Relaxed structures from a DFT study of Sc(acac)3 adsorbed on Al/Sc-terminated Al3Sc(111) precovered with 4.9 CH3 per nm²

They can include metastable forms and reference structures, such as a clean host or a free molecule. Learned potentials proposed many of the starting structures, and made any amorphous part.

A slab (Al84C10H30Sc28), relaxed in rev-vdW-DF2 with the first 56 atoms held:
152
Lattice="15.3199 0 0 -7.66 13.2674 0 0 0 25" pbc="T T F"
Sc 0 0 6
Al 7.66 0 6
Al 2.736 0.948 6
Al 10.396 0.948 6
Sc 5.471 1.895 6
Al 13.131 1.895 6
Al 0.547 2.843 6
Al 8.207 2.843 6
Al 3.283 3.791 6
Sc 10.943 3.791 6
Al -1.641 4.738 6
Al 6.019 4.738 6
Sc 1.094 5.686 6
Al 8.754 5.686 6
Al -3.83 6.634 6
Al 3.83 6.634 6
Al -1.094 7.581 6
Sc 6.566 7.581 6
Al 1.641 8.529 6
Al 9.301 8.529 6
Sc -3.283 9.477 6
Al 4.377 9.477 6
Al -0.547 10.424 6
Al 7.113 10.424 6
Al -5.471 11.372 6
Sc 2.189 11.372 6
Al -2.736 12.32 6
Al 4.924 12.32 6
Al 6.019 0.316 8.364
Al 13.678 0.316 8.364
Al 1.094 1.264 8.364
Sc 8.754 1.264 8.364
Al 3.83 2.211 8.364
Al 11.49 2.211 8.364
Sc -1.094 3.159 8.364
Al 6.566 3.159 8.364
Al 1.641 4.107 8.364
Al 9.301 4.107 8.364
Sc 4.377 5.054 8.364
Al 12.037 5.054 8.364
Al -0.547 6.002 8.364
Al 7.113 6.002 8.364
Al 2.189 6.95 8.364
Sc 9.848 6.95 8.364
Al -2.736 7.897 8.364
Al 4.924 7.897 8.364
Sc 0 8.845 8.364
Al 7.66 8.845 8.364
Al -4.924 9.793 8.364
Al 2.736 9.793 8.364
Al -2.189 10.74 8.364
Sc 5.471 10.74 8.364
Al 0.547 11.688 8.364
Al 8.207 11.688 8.364
Sc -4.377 12.636 8.364
Al 3.283 12.636 8.364
Sc 12.069 0.616 10.739
Al -0.535 1.565 10.714
Al 7.101 1.572 10.707
Al 4.96 3.444 10.687
Al 12.58 3.453 10.717
Al 10.432 5.339 10.68
Al 0.602 7.223 10.737
Sc 3.314 8.217 10.718
Sc 8.791 10.119 10.709
Al 3.814 11.042 10.703
Sc -1.051 12.016 10.713
Al -6.038 12.943 10.714
Al 1.675 12.96 10.722
Al 4.328 0.572 10.803
Sc 2.221 2.525 10.789
Al 9.801 2.467 10.794
Al -0.037 4.386 10.815
Sc 7.698 4.424 10.793
Al 2.743 5.347 10.785
Sc -2.157 6.32 10.786
Al 5.462 6.299 10.793
Al 8.216 7.251 10.781
Al -4.383 8.201 10.79
Al -1.633 9.146 10.778
Al 6.062 9.144 10.755
Al 1.069 10.065 10.791
Al -3.78 11.042 10.756
Al 6.517 11.941 10.805
Al 0.431 2.686 13.033
Al 5.896 4.591 13.02
Al 11.368 6.49 13.006
Al -5.469 11.553 13.05
Al 7.66 0.189 13.057
Al 10.401 0.855 13.126
Sc 5.352 1.862 13.089
Al 13.074 2.056 13.087
Sc 10.814 3.765 13.076
Al -1.071 7.733 13.146
Al 1.641 8.438 13.106
Al 4.378 9.652 13.056
Al 7.124 10.343 13.116
Sc 2.122 11.38 13.084
Al -2.712 12.23 13.117
Sc 7.541 13.237 13.104
Al 3.261 3.931 13.157
Sc 1.039 5.647 13.211
Al 8.735 5.832 13.16
Al 3.848 6.728 13.167
Sc 6.544 7.57 13.199
Al 9.329 8.633 13.162
Sc -3.292 9.46 13.203
Al -0.536 10.531 13.175
Al 2.642 0.97 13.345
Al 8.105 2.873 13.344
Al -1.723 4.747 13.299
Al 4.852 12.33 13.327
C 2.433 4.487 15.027
C 7.889 6.39 15.024
C 4.698 7.194 15.031
C -1.952 8.241 15.014
C -5.138 9.093 15.029
C 0.437 10.958 15.001
C 3.754 1.321 15.096
C 9.23 3.218 15.088
C -0.768 5.153 15.11
C 5.916 12.813 15.077
H 4.805 1.68 15.237
H 10.281 3.579 15.227
H 1.503 11.228 15.213
H 6.982 13.11 15.246
H 2.098 5.508 15.311
H 0.036 5.893 15.318
H 7.575 7.416 15.311
H 5.523 7.904 15.259
H -2.253 9.269 15.308
H -4.306 9.794 15.262
H 1.759 3.762 15.51
H 3.41 4.407 15.535
H 7.192 5.677 15.494
H 8.858 6.283 15.543
H -2.666 7.533 15.462
H 3.819 7.704 15.464
H 9.307 9.61 15.462
H -0.158 11.756 15.477
H 3.723 0.346 15.608
H 12.982 0.333 15.571
H 9.202 2.243 15.6
H -0.501 4.216 15.623
H -1.635 5.58 15.639
H 4.887 6.283 15.621
H -0.997 8.112 15.552
H 10.36 8.178 15.616
H 0.285 10.033 15.581
H 3.144 2.023 15.685
H 8.62 3.919 15.679
H 5.798 11.884 15.66

A slab (Al84C10H30Sc28), relaxed in rev-vdW-DF2 with the first 56 atoms held:
152
Lattice="15.3199 0 0 -7.66 13.2674 0 0 0 25" pbc="T T F"
Sc 0 0 6
Al 7.66 0 6
Al 2.736 0.948 6
Al 10.396 0.948 6
Sc 5.471 1.895 6
Al 13.131 1.895 6
Al 0.547 2.843 6
Al 8.207 2.843 6
Al 3.283 3.791 6
Sc 10.943 3.791 6
Al -1.641 4.738 6
Al 6.019 4.738 6
Sc 1.094 5.686 6
Al 8.754 5.686 6
Al -3.83 6.634 6
Al 3.83 6.634 6
Al -1.094 7.581 6
Sc 6.566 7.581 6
Al 1.641 8.529 6
Al 9.301 8.529 6
Sc -3.283 9.477 6
Al 4.377 9.477 6
Al -0.547 10.424 6
Al 7.113 10.424 6
Al -5.471 11.372 6
Sc 2.189 11.372 6
Al -2.736 12.32 6
Al 4.924 12.32 6
Al 6.019 0.316 8.364
Al 13.678 0.316 8.364
Al 1.094 1.264 8.364
Sc 8.754 1.264 8.364
Al 3.83 2.211 8.364
Al 11.49 2.211 8.364
Sc -1.094 3.159 8.364
Al 6.566 3.159 8.364
Al 1.641 4.107 8.364
Al 9.301 4.107 8.364
Sc 4.377 5.054 8.364
Al 12.037 5.054 8.364
Al -0.547 6.002 8.364
Al 7.113 6.002 8.364
Al 2.189 6.95 8.364
Sc 9.848 6.95 8.364
Al -2.736 7.897 8.364
Al 4.924 7.897 8.364
Sc 0 8.845 8.364
Al 7.66 8.845 8.364
Al -4.924 9.793 8.364
Al 2.736 9.793 8.364
Al -2.189 10.74 8.364
Sc 5.471 10.74 8.364
Al 0.547 11.688 8.364
Al 8.207 11.688 8.364
Sc -4.377 12.636 8.364
Al 3.283 12.636 8.364
Sc 12.066 0.618 10.737
Al 7.098 1.579 10.706
Sc 2.219 2.528 10.708
Al 4.948 3.473 10.706
Al 12.58 3.452 10.713
Al 2.722 5.349 10.706
Al 10.438 5.339 10.684
Al 0.586 7.247 10.701
Sc 3.301 8.194 10.742
Al 6.038 9.119 10.74
Al -3.758 11.031 10.738
Al 3.824 11.03 10.713
Sc -1.046 12.019 10.72
Al 1.676 12.96 10.716
Al 4.354 0.59 10.786
Al -0.514 1.549 10.765
Al 9.805 2.472 10.794
Al -0.052 4.357 10.811
Sc 7.702 4.429 10.787
Sc -2.146 6.318 10.796
Al 5.435 6.279 10.803
Al 8.213 7.255 10.798
Al -4.382 8.202 10.795
Al -1.631 9.147 10.775
Al 1.07 10.067 10.786
Sc 8.791 10.131 10.752
Al 6.53 11.964 10.819
Al -6.018 12.94 10.782
Al 5.904 4.603 13.035
Al 11.38 6.476 13.012
Al 7.01 10.27 13.022
Al 7.671 0.19 13.057
Al 10.407 0.856 13.11
Sc 5.389 1.886 13.085
Al 13.122 2.067 13.071
Al 0.557 2.74 13.121
Sc 10.832 3.758 13.085
Al 3.232 3.951 13.063
Sc 0.983 5.674 13.079
Al 1.622 8.438 13.111
Al 4.328 9.623 13.082
Sc 2.12 11.388 13.072
Al -5.437 11.533 13.139
Al -2.721 12.24 13.118
Al 2.73 1.048 13.184
Al 8.735 5.828 13.164
Sc 6.487 7.525 13.205
Al -1.07 7.748 13.153
Al 9.315 8.631 13.164
Sc -3.291 9.454 13.208
Al -0.538 10.542 13.18
Sc 7.617 13.226 13.215
Al 8.123 2.879 13.334
Al -1.724 4.757 13.339
Al 3.748 6.628 13.311
Al 4.879 12.31 13.303
C 3.707 1.484 15.007
C 7.892 6.372 15.032
C -1.949 8.259 15.02
C -5.132 8.948 15.046
C 0.449 10.953 15.001
C -6.31 12.006 15.018
C 9.239 3.211 15.086
C -0.609 5.116 15.086
C 4.674 7.167 15.104
C 5.801 12.873 15.093
H 4.775 1.745 15.214
H 10.29 3.57 15.23
H 0.432 5.503 15.227
H 1.516 11.223 15.205
H 14.311 0.299 15.28
H 7.552 7.391 15.31
H 5.53 7.853 15.287
H -2.275 9.275 15.329
H -4.361 9.705 15.302
H -6.644 13.025 15.306
H 12.609 0.15 15.537
H 3.12 2.288 15.482
H 7.209 5.648 15.503
H -2.634 7.526 15.475
H 10.472 8.009 15.543
H -0.979 8.152 15.538
H 8.319 11.279 15.471
H -0.144 11.749 15.484
H 3.551 0.563 15.593
H 9.207 2.234 15.594
H -0.617 4.142 15.6
H 8.86 6.292 15.557
H 3.828 7.715 15.554
H 9.291 9.33 15.559
H 0.304 10.027 15.581
H -5.35 11.914 15.556
H 8.629 3.912 15.677
H -1.236 5.804 15.675
H 4.849 6.259 15.704
H 5.979 11.97 15.7

A slab (Al84C10H30Sc28), relaxed in rev-vdW-DF2 with the first 56 atoms held:
152
Lattice="15.3199 0 0 -7.66 13.2674 0 0 0 25" pbc="T T F"
Sc 0 0 6
Al 7.66 0 6
Al 2.736 0.948 6
Al 10.396 0.948 6
Sc 5.471 1.895 6
Al 13.131 1.895 6
Al 0.547 2.843 6
Al 8.207 2.843 6
Al 3.283 3.791 6
Sc 10.943 3.791 6
Al -1.641 4.738 6
Al 6.019 4.738 6
Sc 1.094 5.686 6
Al 8.754 5.686 6
Al -3.83 6.634 6
Al 3.83 6.634 6
Al -1.094 7.581 6
Sc 6.566 7.581 6
Al 1.641 8.529 6
Al 9.301 8.529 6
Sc -3.283 9.477 6
Al 4.377 9.477 6
Al -0.547 10.424 6
Al 7.113 10.424 6
Al -5.471 11.372 6
Sc 2.189 11.372 6
Al -2.736 12.32 6
Al 4.924 12.32 6
Al 6.019 0.316 8.364
Al 13.678 0.316 8.364
Al 1.094 1.264 8.364
Sc 8.754 1.264 8.364
Al 3.83 2.211 8.364
Al 11.49 2.211 8.364
Sc -1.094 3.159 8.364
Al 6.566 3.159 8.364
Al 1.641 4.107 8.364
Al 9.301 4.107 8.364
Sc 4.377 5.054 8.364
Al 12.037 5.054 8.364
Al -0.547 6.002 8.364
Al 7.113 6.002 8.364
Al 2.189 6.95 8.364
Sc 9.848 6.95 8.364
Al -2.736 7.897 8.364
Al 4.924 7.897 8.364
Sc 0 8.845 8.364
Al 7.66 8.845 8.364
Al -4.924 9.793 8.364
Al 2.736 9.793 8.364
Al -2.189 10.74 8.364
Sc 5.471 10.74 8.364
Al 0.547 11.688 8.364
Al 8.207 11.688 8.364
Sc -4.377 12.636 8.364
Al 3.283 12.636 8.364
Sc 12.056 0.61 10.716
Al 7.089 1.576 10.705
Al 4.929 3.469 10.718
Al 12.553 3.461 10.691
Al 2.717 5.339 10.709
Al 10.428 5.349 10.686
Al 0.585 7.256 10.698
Sc 3.307 8.194 10.742
Sc 8.784 10.107 10.713
Al 3.816 11.03 10.703
Sc -1.042 12.015 10.706
Al -6.054 12.924 10.72
Al 1.676 12.959 10.716
Al 4.347 0.569 10.786
Al -0.541 1.569 10.788
Sc 2.196 2.5 10.78
Al 9.792 2.471 10.794
Al -0.056 4.383 10.793
Sc 7.692 4.425 10.791
Sc -2.149 6.32 10.799
Al 5.433 6.278 10.819
Al 8.204 7.249 10.79
Al -4.384 8.198 10.795
Al 6.049 9.139 10.77
Al -1.639 9.151 10.774
Al 1.074 10.066 10.782
Al -3.783 11.045 10.761
Al 6.529 11.958 10.845
Al 7.681 0.181 13.048
Al 13.03 2.068 12.996
Al 5.904 4.596 13.042
Al 11.38 6.487 13.022
Al 10.408 0.861 13.118
Sc 5.4 1.863 13.097
Sc 10.812 3.776 13.082
Al 3.238 3.969 13.086
Sc 0.991 5.685 13.064
Al 1.632 8.443 13.111
Al 4.358 9.637 13.066
Al 7.116 10.34 13.123
Sc 2.125 11.383 13.071
Al -5.48 11.524 13.055
Al -2.697 12.221 13.113
Sc 15.25 0.031 13.227
Al 2.814 0.875 13.166
Al 0.586 2.765 13.171
Al 8.729 5.835 13.164
Sc 6.508 7.558 13.216
Al -1.068 7.754 13.154
Al 9.322 8.624 13.172
Sc -3.293 9.452 13.213
Al -0.529 10.531 13.175
Al 8.122 2.874 13.339
Al -1.711 4.742 13.306
Al 3.761 6.641 13.313
Al 4.869 12.329 13.285
C 3.788 1.409 14.991
C 7.888 6.378 15.035
C -1.962 8.255 15.022
C -5.149 9.076 15.042
C 0.453 10.951 14.998
C 0.448 1.828 15.059
C 9.228 3.217 15.092
C -0.605 5.138 15.062
C 4.692 7.187 15.102
C 5.829 12.71 15.096
H 4.88 1.436 15.222
H 10.27 3.603 15.23
H 0.433 5.531 15.209
H 1.517 11.229 15.204
H 0.772 0.797 15.317
H 7.568 7.402 15.321
H 5.536 7.888 15.288
H -2.27 9.277 15.329
H -4.321 9.78 15.275
H 6.912 12.61 15.324
H 3.353 2.308 15.458
H 7.2 5.661 15.51
H 8.861 6.281 15.549
H -2.663 7.535 15.474
H 3.836 7.722 15.549
H -0.997 8.131 15.545
H 9.294 9.587 15.477
H -0.146 11.742 15.48
H 13.117 0.354 15.594
H 3.442 0.534 15.569
H -0.515 2.009 15.56
H 9.22 2.24 15.601
H 1.201 2.455 15.563
H -0.624 4.19 15.62
H -1.243 5.842 15.617
H 10.355 8.16 15.627
H 0.312 10.023 15.576
H 5.4 11.841 15.623
H 8.603 3.904 15.683
H 4.88 6.283 15.703

A slab (Al84C10H30Sc28), relaxed in rev-vdW-DF2 with the first 56 atoms held:
152
Lattice="15.3199 0 0 -7.66 13.2674 0 0 0 25" pbc="T T F"
Sc 0 0 6
Al 7.66 0 6
Al 2.736 0.948 6
Al 10.396 0.948 6
Sc 5.471 1.895 6
Al 13.131 1.895 6
Al 0.547 2.843 6
Al 8.207 2.843 6
Al 3.283 3.791 6
Sc 10.943 3.791 6
Al -1.641 4.738 6
Al 6.019 4.738 6
Sc 1.094 5.686 6
Al 8.754 5.686 6
Al -3.83 6.634 6
Al 3.83 6.634 6
Al -1.094 7.581 6
Sc 6.566 7.581 6
Al 1.641 8.529 6
Al 9.301 8.529 6
Sc -3.283 9.477 6
Al 4.377 9.477 6
Al -0.547 10.424 6
Al 7.113 10.424 6
Al -5.471 11.372 6
Sc 2.189 11.372 6
Al -2.736 12.32 6
Al 4.924 12.32 6
Al 6.019 0.316 8.364
Al 13.678 0.316 8.364
Al 1.094 1.264 8.364
Sc 8.754 1.264 8.364
Al 3.83 2.211 8.364
Al 11.49 2.211 8.364
Sc -1.094 3.159 8.364
Al 6.566 3.159 8.364
Al 1.641 4.107 8.364
Al 9.301 4.107 8.364
Sc 4.377 5.054 8.364
Al 12.037 5.054 8.364
Al -0.547 6.002 8.364
Al 7.113 6.002 8.364
Al 2.189 6.95 8.364
Sc 9.848 6.95 8.364
Al -2.736 7.897 8.364
Al 4.924 7.897 8.364
Sc 0 8.845 8.364
Al 7.66 8.845 8.364
Al -4.924 9.793 8.364
Al 2.736 9.793 8.364
Al -2.189 10.74 8.364
Sc 5.471 10.74 8.364
Al 0.547 11.688 8.364
Al 8.207 11.688 8.364
Sc -4.377 12.636 8.364
Al 3.283 12.636 8.364
Al -0.517 1.573 10.701
Al 7.103 1.562 10.715
Al 4.954 3.441 10.683
Al -0.019 4.42 10.739
Al 10.439 5.318 10.713
Sc -2.166 6.351 10.718
Al 0.607 7.247 10.713
Sc 3.323 8.222 10.716
Sc 8.79 10.124 10.71
Al 3.819 11.051 10.704
Sc -1.057 12.003 10.716
Al -6.03 12.952 10.717
Al 1.665 12.95 10.707
Al 4.319 0.569 10.81
Sc 12.069 0.639 10.782
Sc 2.208 2.539 10.819
Al 9.814 2.497 10.806
Al 12.621 3.478 10.821
Sc 7.683 4.42 10.787
Al 2.777 5.35 10.756
Al 5.47 6.305 10.788
Al 8.222 7.247 10.78
Al -4.384 8.204 10.79
Al -1.617 9.137 10.806
Al 6.066 9.151 10.752
Al 1.075 10.07 10.781
Al -3.781 11.038 10.764
Al 6.517 11.957 10.806
Al 10.287 0.805 13.031
Al 5.893 4.594 13.012
Al 11.408 6.483 13.009
Al 4.387 9.66 13.05
Al 7.61 0.155 13.069
Sc 5.338 1.862 13.091
Al 0.377 2.768 13.096
Al -1.577 4.83 13.127
Sc 1.135 5.668 13.077
Al 8.75 5.817 13.144
Al 1.648 8.445 13.093
Al 7.134 10.345 13.104
Sc 2.105 11.357 13.082
Al -5.473 11.561 13.058
Al -2.723 12.208 13.129
Sc 7.549 13.259 13.092
Al 13.093 2.019 13.183
Sc 10.871 3.734 13.215
Al 3.283 3.94 13.174
Al 3.871 6.745 13.168
Sc 6.56 7.574 13.195
Al 9.34 8.624 13.154
Sc -3.276 9.408 13.216
Al -0.545 10.49 13.194
Al 8.118 2.846 13.307
Al -1.038 7.592 13.26
Al 4.847 12.345 13.335
Al 2.628 0.991 13.362
C 12.283 2.609 15.041
C 2.311 4.539 14.993
C 7.909 6.378 15.011
C 4.73 7.217 15.03
C -5.129 9.088 15.022
C 0.442 10.937 15.011
C 3.755 1.335 15.107
C 9.055 3.255 15.125
C -1.896 8.13 15.092
C 5.946 12.704 15.093
H 4.822 1.649 15.239
H 1.734 5.467 15.225
H 1.509 11.205 15.214
H 6.99 13.081 15.237
H 11.932 3.632 15.295
H 9.873 3.979 15.33
H 7.607 7.411 15.288
H 5.55 7.929 15.265
H -4.309 9.805 15.251
H 1.75 3.706 15.446
H -2.361 9.105 15.35
H 11.624 1.886 15.547
H 13.267 2.573 15.541
H 7.199 5.68 15.481
H 8.87 6.263 15.542
H -2.511 7.329 15.533
H 3.845 7.718 15.461
H 9.31 9.594 15.455
H -0.15 11.736 15.489
H 3.69 0.368 15.631
H 9.306 2.315 15.64
H 3.234 4.668 15.586
H 4.921 6.303 15.617
H 10.384 8.178 15.611
H 0.292 10.015 15.594
H 5.926 11.728 15.604
H 12.984 0.13 15.68
H 3.177 2.068 15.691
H 8.195 3.7 15.652
H -0.947 8.159 15.655

A slab (Al84C25H51O6Sc29), relaxed in rev-vdW-DF2 with the first 56 atoms held:
195
Lattice="15.3199 0 0 -7.66 13.2674 0 0 0 30" pbc="T T F"
Sc 0 0 6
Al 7.66 0 6
Al 2.736 0.948 6
Al 10.396 0.948 6
Sc 5.471 1.895 6
Al 13.131 1.895 6
Al 0.547 2.843 6
Al 8.207 2.843 6
Al 3.283 3.791 6
Sc 10.943 3.791 6
Al -1.641 4.738 6
Al 6.019 4.738 6
Sc 1.094 5.686 6
Al 8.754 5.686 6
Al -3.83 6.634 6
Al 3.83 6.634 6
Al -1.094 7.581 6
Sc 6.566 7.581 6
Al 1.641 8.529 6
Al 9.301 8.529 6
Sc -3.283 9.477 6
Al 4.377 9.477 6
Al -0.547 10.424 6
Al 7.113 10.424 6
Al -5.471 11.372 6
Sc 2.189 11.372 6
Al -2.736 12.32 6
Al 4.924 12.32 6
Al 6.019 0.316 8.364
Al 13.678 0.316 8.364
Al 1.094 1.264 8.364
Sc 8.754 1.264 8.364
Al 3.83 2.211 8.364
Al 11.49 2.211 8.364
Sc -1.094 3.159 8.364
Al 6.566 3.159 8.364
Al 1.641 4.107 8.364
Al 9.301 4.107 8.364
Sc 4.377 5.054 8.364
Al 12.037 5.054 8.364
Al -0.547 6.002 8.364
Al 7.113 6.002 8.364
Al 2.189 6.95 8.364
Sc 9.848 6.95 8.364
Al -2.736 7.897 8.364
Al 4.924 7.897 8.364
Sc 0 8.845 8.364
Al 7.66 8.845 8.364
Al -4.924 9.793 8.364
Al 2.736 9.793 8.364
Al -2.189 10.74 8.364
Sc 5.471 10.74 8.364
Al 0.547 11.688 8.364
Al 8.207 11.688 8.364
Sc -4.377 12.636 8.364
Al 3.283 12.636 8.364
Sc 12.033 0.612 10.745
Al 4.374 0.655 10.728
Al 9.852 2.585 10.745
Al 4.92 3.476 10.725
Al 0.009 4.439 10.694
Al 2.728 5.37 10.741
Al 5.44 6.301 10.723
Al 8.24 7.256 10.72
Al 6.046 9.121 10.691
Al -1.63 9.163 10.732
Al 1.123 10.156 10.736
Al -3.81 11.055 10.719
Al 6.57 12.02 10.729
Al -6.029 12.944 10.72
Al 1.667 12.892 10.69
Al -0.55 1.606 10.785
Al 7.146 1.565 10.798
Sc 2.166 2.512 10.769
Al 12.579 3.452 10.775
Sc 7.653 4.449 10.759
Al 10.447 5.361 10.751
Sc -2.168 6.326 10.756
Al 0.53 7.306 10.78
Al -4.372 8.231 10.774
Sc 3.269 8.188 10.821
Sc 8.767 10.119 10.757
Sc -1.106 12.027 10.754
Al 3.908 11.023 10.869
Al 10.211 0.949 12.859
Al 3.247 3.897 13.002
Al -1.526 4.637 12.954
Sc 6.643 7.54 13.022
Al -0.452 10.415 13.014
Al 7.015 10.368 13.021
Sc 0.023 0.071 13.121
Al 2.884 0.933 13.073
Sc 5.493 1.855 13.121
Al 5.878 4.672 13.063
Al 8.768 5.829 13.057
Al 1.537 8.607 13.073
Sc -3.307 9.47 13.122
Al -5.528 11.522 13.075
Al -2.815 12.193 13.071
Al 13.018 1.881 13.178
Al 0.528 2.843 13.227
Al 8.232 2.969 13.169
Sc 10.931 3.798 13.236
Sc 1.048 5.714 13.163
Al 11.523 6.556 13.161
Al -1.097 7.623 13.183
Al 9.353 8.631 13.16
Al 4.512 9.378 13.155
Al 5.008 12.345 13.222
Al -0.015 13.263 13.2
Sc 2.311 11.413 13.304
Al 3.971 6.603 13.381
O 3.644 10.102 14.679
C 7.785 6.344 14.916
O 1.421 8.36 14.922
C 6.89 0.797 14.995
C 3.708 1.416 14.954
C -4.968 8.855 15.017
C -2.686 11.237 14.96
C 4.017 11.521 15.043
C -6.427 11.9 14.954
C 0.246 1.818 15.059
H 6.56 1.852 15.141
C 12.269 2.286 15.083
C 8.933 3.288 15.119
C 11.628 5.701 15.066
H -0.536 1.039 15.202
H 4.567 2.078 15.186
O 3.418 6.659 15.199
C 0.471 7.302 15.151
H 7.29 7.317 15.156
H -3.915 8.522 15.168
H -2.719 10.156 15.2
H 7.992 12.496 15.201
H 11.274 2.681 15.347
H 7.151 5.554 15.349
H 8.628 10.903 15.341
H -1.696 11.531 15.344
H 2.871 1.981 15.386
H 9.668 4.056 15.412
H 11.549 4.64 15.357
H -2.679 5.98 15.399
H 7.865 0.796 15.499
H 12.245 1.263 15.498
H 8.704 6.374 15.526
H 6.221 0.161 15.588
H 3.848 0.51 15.565
H 1.127 1.508 15.635
H 9.216 2.349 15.617
H -0.192 2.689 15.575
H 7.999 3.636 15.589
C 2.454 5.745 15.578
C 1.108 6.06 15.578
H 9.786 8.081 15.559
H -5.105 9.791 15.572
H -3.454 11.691 15.61
H -5.631 12.315 15.597
H 2.661 13.211 15.577
H 13.001 2.866 15.666
H 10.905 6.231 15.708
H 6.034 10.924 15.674
C 2.791 12.13 15.666
H -1.105 8.667 15.803
H 3.874 4.152 15.872
H 0.439 5.308 16.009
C 5.18 11.512 16.04
C -0.564 7.781 16.167
Sc 3.082 8.622 16.197
H 5.516 12.547 16.216
C 3.002 4.599 16.371
H -1.292 6.993 16.407
H 2.243 3.828 16.558
C 2.078 11.494 16.672
O 5.053 8.473 16.889
H 4.852 11.093 17.006
H -0.04 8.06 17.101
O 2.313 10.269 17.052
H 0.011 11.735 17.209
H 0.943 13.263 17.245
H 3.356 4.99 17.343
C 0.989 12.186 17.445
H 7.54 7.406 17.528
H 7.355 9.148 17.783
O 2.663 7.601 17.953
C 5.546 8.018 17.98
C 7.034 8.162 18.15
H 1.167 12.024 18.519
C 3.394 7.215 18.932
C 4.785 7.395 18.989
H 7.352 8.027 19.191
H 2.105 5.679 19.672
H 5.309 7.041 19.875
C 2.668 6.54 20.064
H 1.927 7.239 20.482
H 3.342 6.205 20.86
